Computed values

Task: estimate the r²SCAN+rVV10 result for a Hf atom (in C2H11AlHfN3; bonded to 3 N, and to 4 N of the surface) of the adsorbed product of the step Hf-N-H* + AlMe3 → Hf-N-AlMe2* + CH4 (earlier: HfCl4 binds at N-H and loses Cl as HCl, then NH3 replaces the grafted group's Cl with NH2, releasing HCl (three times)) on β-Si3N4(0001) surface with 6.0 NH2 and 6.0 NH groups per nm² (coverage = 0.67/nm2) (remark: the product may have lower forms).
Answer: shortest Hf–N bond length 1.98 Å, max. Hf-N bond distance 2.31 Å, shortest Hf(adsorbate)–N(surface) bond length 2.19 Å, maximum Hf–N bond distance to the substrate 2.66 Å and vertical distance above the highest heavy atom of the adsorbate-free surface 0.7 Å

Q: What does r²SCAN+rVV10 give for a Hf atom (in C9H24HfN3; bonded to 3 N, and to 2 O of the surface) of the adsorbed product of the step O-H* + Hf(NEtMe)4 → O-Hf(NEtMe)3* + HNEtMe on hydroxylated monoclinic HfO2(-111) surface (2.3 terminal OH/nm², 2.3 bridging OH/nm²) (coverage = 0.76/nm2) (remark: the product may have lower forms)?
A: The shortest Hf–N bond length is 2.06 Å, the max. Hf-N bond distance is 2.21 Å, the shortest Hf(adsorbate)–O(surface) bond length is 1.92 Å, the maximum Hf–O bond distance to the substrate is 2.20 Å and the vertical distance above the highest heavy atom of the adsorbate-free surface is 0.9 Å.